{"compound": "CsTiO6I", "space_group": "P312", "system": "neutral O vacancy, 27-atom cell, from the pure elements", "method": "vdW-DF-C09", "remark": "doubtful: it includes the strain energy of another functional's geometry", "energy of formation [eV]": 1.09}
{"compound": "Be4B (tetraberyllium boride)", "space_group": "P4/nmm, #129", "system": "V_{Be}^0 center (11-fold site), supercell of 40 atoms, under boron-rich conditions", "method": "r2SCAN meta-GGA", "remark": "doubtful", "energy of formation [eV]": 1.00}
{"compound": "LaRhAl11", "space_group": "P-1, #2", "system": "V_{Al}^0 center (next to 10 Al), 26-site supercell, all Δμ = 0 relative to the elemental phases", "method": "vdW-DF-cx", "remark": "doubtful: it includes the strain energy of another functional's geometry", "energy of formation [eV]": 0.04}
{"compound": "Ra2CdBi2", "space_group": "Ibam, #72", "system": "Cd_{i}^0 center, 30-site supercell, all Δμ = 0 relative to the elemental phases", "method": "r2SCAN+SOC", "remark": "doubtful: it includes the strain energy of another functional's geometry", "energy of formation [eV]": 1.01}
{"compound": "NbRhPtZn", "space_group": "I-4m2", "system": "neutral Zn-on-Pt antisite, 32-atom cell, from the pure elements", "method": "HSE06 hybrid DFT", "remark": "doubtful: it includes the strain energy of another functional's geometry", "energy of formation [eV]": 1.93}
{"compound": "Sr2Au4AgSn3", "space_group": "P-4m2, #115", "system": "V_{Au}^0 center (site 1 of 3), 30-site supercell, all Δμ = 0 relative to the elemental phases", "method": "DFT (PBEsol)", "energy of formation [eV]": 0.79}
{"compound": "Cu3Zn", "space_group": "C2/m, #12", "system": "Cu_{Zn}^0 center, supercell of 32 atoms, under zinc-rich conditions", "method": "HSE06 hybrid DFT", "remark": "doubtful: it includes the strain energy of another functional's geometry", "energy of formation [eV]": 0.39}
{"compound": "InSn2Se4", "space_group": "I-42d, #122", "system": "V_{In}^0 center, 28-site supercell, all Δμ = 0 relative to the elemental phases", "method": "MACE-MPA-0 (machine-learned potential)", "energy of formation [eV]": 2.19}
{"compound": "MgSc2InN", "space_group": "P4/mmm, #123", "system": "Mg_{Sc}^0 center, 30-site supercell, all Δμ = 0 relative to the elemental phases", "method": "DFT (PBEsol)", "energy of formation [eV]": 1.49}
{"compound": "Cs2Li2TiO4", "space_group": "P-1, #2", "system": "V_{Li}^0 center (4-fold site), 36-site supercell, all Δμ = 0 relative to the elemental phases", "method": "HSE06 hybrid DFT", "remark": "doubtful: it includes the strain energy of another functional's geometry", "energy of formation [eV]": 4.90}
{"compound": "Mg5LaY2", "space_group": "I4/mmm, #139", "system": "V_{Y}^0 center, 40-site supercell, all Δμ = 0 relative to the elemental phases", "method": "HSE06 hybrid DFT", "remark": "doubtful: it includes the strain energy of another functional's geometry", "energy of formation [eV]": 1.48}
{"compound": "PuSi2 (plutonium disilicide)", "space_group": "P6/mmm, #191", "system": "V_{Pu}^0 center, supercell of 36 atoms, under plutonium-rich conditions", "method": "r2SCAN meta-GGA", "remark": "not the ground state; doubtful: it includes the strain energy of another functional's geometry", "energy of formation [eV]": 2.97}
{"compound": "Nb8Pd", "space_group": "I4/mmm, #139", "system": "V_{Nb}^0 center (8-fold site), supercell of 27 atoms, under palladium-rich conditions", "method": "r2SCAN meta-GGA", "energy of formation [eV]": 2.77}
{"compound": "Hf4PdCu", "space_group": "P4/mmm", "system": "neutral Pd-on-Cu antisite, 54-atom cell, from the pure elements", "method": "PET-OMAD-S (machine-learned potential)", "energy of formation [eV]": -1.14}
{"compound": "MgCdZn2Te4", "space_group": "I-4, #82", "system": "Cd_{Zn}^0 center (site 1 of 2), 40-site supercell, all Δμ = 0 relative to the elemental phases", "method": "DFT (PBEsol)", "energy of formation [eV]": 0.07}
{"compound": "Ti4NiAgAl6", "space_group": "Imm2", "system": "neutral Al vacancy (site 3 of 6), 24-atom cell, from the pure elements", "method": "optB86b-vdW", "remark": "doubtful: it includes the strain energy of another functional's geometry", "energy of formation [eV]": 2.28}